Within GGA-PBEsol, NbTiCN in No. 123 is found to have an atomic volume of 10 Å³/atom.
Within r2SCAN+rVV10, AsP$_2$ in No. 205 is found to have a computed bandgap of 0.0 eV.
AgLu in No. 221 was studied in r²SCAN, where its bulk modulus B equals 83 GPa.
MnV$_3$Zr$_2$ in No. 166 was studied in GGA-PBEsol, where its mass per unit volume equals 7.011 g/cm3, its average nearest-neighbor distance ⟨d$_{NN}$⟩ equals 2.610 Å, its a-axis length equals 5.204 Å, its unit-cell edge length c equals 11.82 Å and its mean bond length between the Mn site and its 6 nearest neighbours equals 2.478 Å.
Within GGA-PBEsol, Sn2Ge2SeS2Te in P1 is found to have a m$_e$* of 0.41 m_e.
Within GGA-PBEsol, Zn$_2$SSe in No. 115 is found to have an atomic volume of 21 Å³/atom.
Within PET-OMAD-S (machine-learned potential), niobium digermanide in No. 139 (at 3 GPa) is found to have an atomic volume of 16 Å³/atom.
L12 Pd3Pt in Pm-3m was studied in rev-vdW-DF2, where its bulk modulus B equals 207 GPa.
SrCaTa2O6 in P4/mmm was studied in SevenNet-0 (machine-learned potential), where its VRH shear modulus G equals 59.01 GPa, its Young's modulus (Voigt–Reuss–Hill average) equals 159.6 GPa, its elastic stiffness c11 equals 351.6 GPa, its elastic stiffness c12 equals 96.20 GPa, its elastic stiffness c13 equals 93.76 GPa and its elastic stiffness c33 equals 350.1 GPa.
Ti$_2$ZrBa$_3$O$_9$ in No. 25 was studied in MACE-MPA-0 (machine-learned potential), where its formation energy equals -3.3 eV/atom.
WPI in No. 187 was studied in GGA-PBE, where its electronic DOS in a window of about ±0.2 eV centered on the Fermi energy equals 0.524 states/eV per atom.
A 2D sheet of indium(II) telluride was studied in HSE06@PBE, where its EA equals 3.8 eV.